{"compound": "amorphous Y2O3", "system": "interstitial Al, mean over sites", "method": "HSE06", "remark": "this method missed its lab check; a learned potential made the glass", "E_vert(+2→+3) referenced to the valence band maximum [eV]": 2.27, "unrelaxed charge transition level, energy below E_CBM, +2 → +3 in the +2 geometry [eV]": 2.85, "E_vert(+1→+2) referenced to the valence band maximum [eV]": 1.95, "unrelaxed charge transition level, energy below E_CBM, +1 → +2 in the +1 geometry [eV]": 3.20}
{"compound": "melt-quenched amorphous Ga20As44Se36", "method": "r2SCAN+rVV10", "remark": "a learned potential made the glass; this method failed its lab check; its conductivities tend to be low", "κAF(300 K) [W/mK]": 0.174, "heat diffusivity at room temperature [mm²/s]": 0.118}
{"compound": "amorphous Al38Zr35Si27 oxide", "method": "r2SCAN+rVV10", "remark": "a learned potential made the glass", "Cahill-Pohl minimum thermal conductivity at room temperature [W/mK]": 1.1, "Cahill minimum lattice thermal conductivity κ_min at high temperature [W/mK]": 1.3, "longitudinal sound velocity [km/s]": 6.05, "vT [km/s]": 3.31}
{"compound": "melt-quenched amorphous (HfO2)0.517(BaO)0.333(Al2O3)0.109(Ta2O5)0.04", "method": "r2SCAN+rVV10", "remark": "a learned potential made the glass", "density ρ [g/cc]": 6.953, "E-modulus [GPa]": 92.823, "mean number of nearest neighbours around a cation": 6.149, "bond length (mean) [angstrom]": 2.302, "energy of formation from the elements [eV atom⁻¹]": -3.485}